formula, space group, theory, V/N [Å^3/atom]
AlBAs2, Cm, DFT (PBE), 18.4